DFT results

crystal & space group & theory & result \\
\hline
Sr2Cu3O4I2 & I4/mmm & r²SCAN+U & O NQCC (absolute value) 5.06 MHz; highest NQR transition frequency for O 1.41 MHz; principal component of the electric field gradient at the iodine site 12.1 ×10²¹ V/m²; iodine electric field gradient (EFG) asymmetry parameter 0.00; I NQCC (absolute value) 201 MHz; highest NQR transition frequency for I 60.4 MHz \\
ZrRu3Al2 & P4/mmm & r²SCAN & Al NQCC (absolute value) 2.00 MHz; highest NQR transition frequency for Al 0.600 MHz \\
TaZr2Hf3N6 & C2/m & r²SCAN & Ta NQCC (absolute value) 109 MHz; highest NQR transition frequency for Ta 23.3 MHz \\
Ni(VO)2(PO4)2·4H2O & I4/m & r²SCAN+U & V NQCC (absolute value) 13.6 MHz; highest NQR transition frequency for V 2.91 MHz; principal component of the electric field gradient at the hydrogen site 3.53 ×10²¹ V/m²; hydrogen electric field gradient (EFG) asymmetry parameter 0.10; H NQCC (absolute value) 0.244 MHz; highest NQR transition frequency for H 0.189 MHz \\